1. Yb4Mg4Fe3H22 [P-43m], electrons: r²SCAN + SOC (remark: The undoped crystal's own electrons and holes change the coefficient by 10 μV/K or more up to 10²¹ per cm³ at 300 K, up to 10²¹ at 600 K and up to 10²¹ at 900 K, and the second set's often at heavier doping and lower temperature too. Those values hang on the gap, and on giving electrons and holes the same relaxation time. r2SCAN can close a real gap. HSE06 gives these bands a gap of 1.35 eV) Seebeck coefficient at 900 K and a carrier concentration of 1e+18 cm⁻³ -104 uV/K, Seebeck coefficient at 900 K and a carrier concentration of 1e+19 cm⁻³ -104 uV/K, Seebeck coefficient at 900 K and a carrier concentration of 1e+20 cm⁻³ -103 uV/K, Seebeck coefficient at 900 K and a carrier concentration of 1e+21 cm⁻³ -97 uV/K
2. BeCdS2 [Pna21]: r2SCAN one-dimensional r.m.s. amplitude of vibration of cadmium atoms at 0 K 0.043 Å, one-dimensional r.m.s. amplitude of vibration of beryllium atoms at 0 K 0.069 Å, one-dimensional r.m.s. amplitude of vibration of sulfur atoms at 0 K 0.049 Å